Calculated properties

Within Stillinger-Weber (force field), a two-dimensional structure of W₂MoS₃Se₃ (uniaxial strain εyy = +1.2%, y in-plane and ⊥ shortest lattice vector) is found to have an E_strain of 1.575 meV per atom and a σ2D (uniaxial, tensile positive) of 1.370 N/m.
Within DFT-PBEsol, Sr₃HfTi₂O₉ (space group No. 123) (at a pressure of 5 GPa) is found to have a mean atomic volume of 12.2 Å³ per atom.
Li₂GaAlGe₂ (space group No. 160) (+1.8% [112̄0]/[0001] shear strain) was studied in SevenNet-l3i5+D3(BJ) (machine-learned potential) (remark: without LO-TO splitting), where its maximum zone-center phonon frequency (no LO-TO splitting) equals 348 cm-1.
Within DFT-PBEsol, GaTaCGe (space group No. 156) (lattice parameters set to GaVCGe values) is found to have an average DOS within approximately ±0.2 eV of the Fermi level of 0.386 states/eV per atom.
Cu₅NiSn₂ (space group No. 38) (-3% biaxial strain parallel to (010)) was studied in DFT (r2SCAN) (remark: doubtful), where its E_strain equals 11.51 meV per atom.
KVW₂O₉ (space group No. 65) was studied in DFT (r2SCAN), where its maximum local spin moment equals 0.000 Bohr magnetons.
Hf₆C₅N (space group No. 164) was studied in SevenNet-0 (machine-learned potential), where its lowest ω_opt(Γ) (< 0 if imaginary) equals 59.90 cm-1.
Within DFT-PBE, CuAu-type LiBi (at a pressure of 1 GPa) is found to have a mean atomic volume of 23.6 Å³ per atom.
Within SevenNet-0 (machine-learned potential), LuScAl₂O₆ (space group No. 155) (remark: without LO-TO splitting) is found to have a maximum zone-center phonon frequency (no LO-TO splitting) of 747 cm-1.
Within revTPSS, Ag₃Cu₃Sn₂ (space group No. 25) (-0.5% biaxial strain parallel to (001)) is found to have an average DOS within approximately ±0.2 eV of the Fermi level of 0.265 states/eV per atom.
antiperovskite Co3SnC (space group Pm-3m) (-1.2% biaxial strain in the (001) plane) was studied in DFT (r2SCAN), where its magnetization M equals 0.58 μB/atom.
In experiments on SiO2 (amorphous), the electron mass is 0.5 m_e (film, tunnelling effective mass, thermally grown thin oxide, Fowler-Nordheim tunnelling). alpha-quartz SiO₂ (-1.2% biaxial strain parallel to (0001)) was studied in PW91, where its CBM effective mass equals 0.64 m_0.